DFT results

Within r2SCAN meta-GGA, Ta6WN7 (space group P-6) is found to have a net magnetization of 0.0 μB per atom.

intermetallic ScZr5Ru8Bi2 (space group P4/mmm) was studied in r2SCAN+rVV10, where its bulk modulus K equals 192 GPa.

Rb3TlCu2Nb2O2Te6 (space group P21) was studied in HSE06 hybrid DFT, where its theoretical lowest direct bandgap equals 1.95 eV and its theoretical Eg^SOC equals 1.54 eV.

The (0001) surface of Ta2Au2N (tantalum gold nitride) (space group P-3m1) (slab: large) was studied in RPBE, where its adsorption energy of atomic hydrogen at the GGA-RPBE level equals 0.20 eV, its ΔE_ads(OH) at the RPBE level equals 0.68 eV and its DFT-RPBE adsorption energy of atomic hydrogen minus that of OH equals -0.49 eV.

chalcopyrite BeCN2 (space group I-42d) was studied in HSE06 with spin-orbit coupling, where its theoretical band gap equals 5.2 eV.

The (100) surface of CoTe3 (cobalt telluride) (space group P21/c) (NSP calculation) was studied in r2SCAN+rVV10, where its WF equals 5.3 eV.

Within r2SCAN+rVV10, KAl6O2N5 (space group P-4m2) is found to have a net magnetization of 0.0 μB per atom.

Al3PS3 (space group Pmn21) was studied in r2SCAN+rVV10, where its ΔEf equals -1.1 eV/atom.

Within r2SCAN meta-GGA, the (010) surface of Cu6IrO8 (copper iridium oxide) (space group Immm) is found to have a WF of 5.5 eV.

Within DFT (PBEsol), BaLaScRuSiO3 (space group P4/nmm) is found to have a net magnetization of 0.0 μB per atom.

TlIn(BO3)2 (space group R-3) was studied in r2SCAN+rVV10, where its me* equals 0.48 mₑ.

LiHgGaGeP4 (space group I-4) was studied in r2SCAN+rVV10, where its net magnetization equals 0.0 μB per atom.

The (102) surface of BaSr2BiBr3 (barium strontium bismuth bromide) (space group P4/mmm) was studied in r2SCAN meta-GGA, where its surface energy equals 0.4 J m-2.

Within r2SCAN+rVV10, MgIn2SeS3 (space group C2/m) is found to have a shallow-donor binding energy in the hydrogenic effective-mass approximation of 12.3 meV, an effective Bohr radius of a hydrogenic donor of 44.7 Å and a total (electronic + ionic) dielectric constant ε0 for screening of a point charge of 13.0.

Within HSE06 hybrid DFT, K3SrCaY3Mn4O16 (space group Pm) is found to have a theoretical band gap of 1.6 eV.

zinc hydroxyfluoride (Zn(OH)F) (space group Pnma) was studied in r2SCAN meta-GGA, where its net magnetization equals 0.0 μB per atom.